Computed values

Compound, Space group, Theory, Remark, ΔE_f [eV atom⁻¹]
AgBa2As, Fm-3m, MACE-MPA-0 (machine-learned potential), -, -0.71
ZnAu2Ag3, P4/mmm, PET-OMAD-S (machine-learned potential), -, -0.03
RbKF2, R-3m, HSE06 hybrid DFT, -, -2.77
Ge2SnS2Se4, P3m1, HSE06+D3(BJ), -, -0.31
PdIrSi, F-43m, DFT-LDA, -, -0.62
CoNiO2, R-3m, DFT (PBEsol), -, -0.91
Pt4La4SbP3, Imm2, r2SCAN-L, doubtful: it includes the strain energy of another functional's geometry, -1.40
GaY2Sb4, P-4m2, WC, -, -0.67
Hf3TiCN3, Pmmm, DFT (PBEsol), -, -1.66
Al5In2P3As4, R3m, DFT (PBEsol), -, -0.38
WLuN3, Pm, LAK, doubtful: it includes the strain energy of another functional's geometry, -1.15
carbon ditelluride, Pa-3, rVV10, -, 1.09
SnIrHfLi, F-43m, AM05, -, -0.75
Si6Sn2CGe3, Fmm2, optB86b-vdW, doubtful: it includes the strain energy of another functional's geometry, 0.27
AgHfZr, P4/nmm, HSE06 hybrid DFT, -, -0.01
AlB3N4, P-4m2, mBEEF, -, -1.15